Within r2SCAN+rVV10, NaAg2PuBr6 (R-3) is found to have an E_f of -1.28 eV atom⁻¹.
Ni12CrV3 (P4/mmm) was studied in r2SCAN, where its E_f equals -0.13 eV atom⁻¹.
Within r2SCAN, K2Be2O3 (P21/c) is found to have an E_f of -2.30 eV atom⁻¹.
Au4CuMg5 (P4/mmm) was studied in r2SCAN, where its E_f equals -0.50 eV atom⁻¹.
Within r2SCAN, Ga2Cu2PdNiHf2 (P-4m2) is found to have an E_f of -0.47 eV atom⁻¹.
Within r2SCAN, Zn2Pt3Ta (P4/mmm) is found to have an E_f of -0.66 eV atom⁻¹.
Within r2SCAN+rVV10, FeBa2As2 (Ibam) is found to have an E_f of -0.99 eV atom⁻¹.
Ir2NiMg8 (C2/m) was studied in r2SCAN, where its E_f equals -0.22 eV atom⁻¹.
Within r2SCAN+rVV10, C25H35NO4 (P1) is found to have an E_f of -0.21 eV atom⁻¹.
CrHfGe (P-62m) was studied in r2SCAN, where its E_f equals -0.48 eV atom⁻¹.
Within r2SCAN+rVV10, KLaMnTe3 (Cmcm) is found to have an E_f of -1.34 eV atom⁻¹.
BiLaBa2O6 (I4/m) was studied in r2SCAN, where its E_f equals -2.60 eV atom⁻¹.
Within r2SCAN+U+rVV10, MnTlCs2Br6 (Fm-3m) is found to have an E_f of -1.44 eV atom⁻¹.
Within r2SCAN+rVV10, NpKPo2 (R-3m) is found to have an E_f of -1.15 eV atom⁻¹.
Within r2SCAN, HgRu2O6 (P-31m) is found to have an E_f of -0.89 eV atom⁻¹.
CuPt14Ge (Cmmm) was studied in r2SCAN, where its E_f equals -0.08 eV atom⁻¹.